1. SnNi4La (#65): r2SCAN shear modulus 52.7 GPa, Young's modulus 139 GPa, Poisson ratio 0.32, density 8.60 g/cm³, hydrostatic bulk modulus 132 GPa, universal anisotropy index 0.70
2. Ca5Ge2As6 (#55): r2SCAN shear modulus 27.4 GPa, Young's modulus 69.4 GPa, Poisson ratio 0.27, density 4.17 g/cm³, hydrostatic bulk modulus 49.7 GPa, universal anisotropy index 0.86
3. AlFe4Hf3 (#123): r2SCAN shear modulus 78.0 GPa, Young's modulus 200 GPa, Poisson ratio 0.28, density 10.9 g/cm³, hydrostatic bulk modulus 152 GPa, universal anisotropy index 0.37
4. CuLa6Sb2 (#189): r²SCAN+rVV10 shear modulus 23.7 GPa, Young's modulus 60.8 GPa, Poisson ratio 0.28, density 6.68 g/cm³, hydrostatic bulk modulus 45.9 GPa, universal anisotropy index 0.30
5. Cu6SrSb2 (#123): r2SCAN shear modulus 20.9 GPa, Young's modulus 57.0 GPa, Poisson ratio 0.36, density 7.23 g/cm³, hydrostatic bulk modulus 68.0 GPa, universal anisotropy index 6.0
6. GaTiSc (#129): r2SCAN shear modulus 45.5 GPa, Young's modulus 117 GPa, Poisson ratio 0.28, density 4.71 g/cm³, hydrostatic bulk modulus 90.5 GPa, universal anisotropy index 3.7
7. AuHf4Si4 (#12): r2SCAN shear modulus 93.6 GPa, Young's modulus 236 GPa, Poisson ratio 0.26, density 11.1 g/cm³, hydrostatic bulk modulus 162 GPa, universal anisotropy index 0.21
8. BaGdO2 (R-3m): r2SCAN shear modulus 63.6 GPa, Young's modulus 159 GPa, Poisson ratio 0.25, density 7.81 g/cm³, hydrostatic bulk modulus 104 GPa, universal anisotropy index 0.09
9. NbMgO3F (#12): r2SCAN shear modulus 43.0 GPa, Young's modulus 115 GPa, Poisson ratio 0.34, density 3.87 g/cm³, hydrostatic bulk modulus 119 GPa, universal anisotropy index 1.4
10. hexagonal Rb2GeF6 (#186): r2SCAN shear modulus 12.4 GPa, Young's modulus 31.9 GPa, Poisson ratio 0.29, density 4.06 g/cm³, hydrostatic bulk modulus 25.2 GPa, universal anisotropy index 0.01
11. Ga2Ir7Y3 (#166): r2SCAN shear modulus 90.4 GPa, Young's modulus 237 GPa, Poisson ratio 0.31, density 13.9 g/cm³, hydrostatic bulk modulus 207 GPa, universal anisotropy index 0.30
12. Mn4YCa3O12 (#6): r²SCAN+U shear modulus 92.8 GPa, Young's modulus 239 GPa, Poisson ratio 0.29, density 4.87 g/cm³, hydrostatic bulk modulus 186 GPa, universal anisotropy index 0.16
13. AgPd2P2O8 (#70): r2SCAN shear modulus 48.5 GPa, Young's modulus 124 GPa, Poisson ratio 0.27, density 5.51 g/cm³, hydrostatic bulk modulus 88.1 GPa, universal anisotropy index 0.41
14. WTa3B4 (#38): r2SCAN shear modulus 225 GPa, Young's modulus 544 GPa, Poisson ratio 0.21, density 14.6 g/cm³, hydrostatic bulk modulus 315 GPa, universal anisotropy index 0.12
15. Al9Ni3Sc (#155): r2SCAN shear modulus 87.8 GPa, Young's modulus 211 GPa, Poisson ratio 0.20, density 3.84 g/cm³, hydrostatic bulk modulus 117 GPa, universal anisotropy index 0.02
16. PtMnZr2 (#123): r2SCAN shear modulus 43.2 GPa, Young's modulus 116 GPa, Poisson ratio 0.34, density 9.66 g/cm³, hydrostatic bulk modulus 120 GPa, universal anisotropy index 0.16
17. tetragonal tungsten bronze Nb5LaK2O15 (#127): r2SCAN shear modulus 90.9 GPa, Young's modulus 231 GPa, Poisson ratio 0.27, density 4.90 g/cm³, hydrostatic bulk modulus 167 GPa, universal anisotropy index 0.39
18. Pd2ZrHf (#38): r2SCAN shear modulus 37.4 GPa, Young's modulus 104 GPa, Poisson ratio 0.39, density 10.7 g/cm³, hydrostatic bulk modulus 150 GPa, universal anisotropy index 5.1
19. GeO2 (#87): r2SCAN shear modulus 61.6 GPa, Young's modulus 162 GPa, Poisson ratio 0.32, density 5.10 g/cm³, hydrostatic bulk modulus 142 GPa, universal anisotropy index 4.9 [experiment: GeO2 (amorphous): Poisson's ratio = 0.21; GeO2 (amorphous, vitreous): Young's modulus = 45 GPa (77 K); GeO2 (phase not stated): density = 4.228 g/cm³ (298 K); GeO2 (rutile, P42/mnm): bulk modulus = 257.6 GPa (ultrasonics); GeO2 (tetragonal, P42/mnm): shear modulus = 150 GPa (isotropic average)]
20. Ni5ZrP2 (#71): r2SCAN shear modulus 84.5 GPa, Young's modulus 223 GPa, Poisson ratio 0.32, density 7.63 g/cm³, hydrostatic bulk modulus 205 GPa, universal anisotropy index 0.45
21. Au4Cu3Mn2 (#12): r2SCAN shear modulus 41.7 GPa, Young's modulus 114 GPa, Poisson ratio 0.36, density 13.4 g/cm³, hydrostatic bulk modulus 141 GPa, universal anisotropy index 1.3
22. InAg2Zr2 (#65): r2SCAN shear modulus 36.9 GPa, Young's modulus 99.2 GPa, Poisson ratio 0.34, density 8.51 g/cm³, hydrostatic bulk modulus 105 GPa, universal anisotropy index 1.1
23. Ga6V2Hf3 (#59): r2SCAN shear modulus 85.5 GPa, Young's modulus 208 GPa, Poisson ratio 0.22, density 9.54 g/cm³, hydrostatic bulk modulus 123 GPa, universal anisotropy index 0.04
24. Zn7Mg2 (#166): r2SCAN shear modulus 37.7 GPa, Young's modulus 97.1 GPa, Poisson ratio 0.29, density 5.87 g/cm³, hydrostatic bulk modulus 76.4 GPa, universal anisotropy index 0.58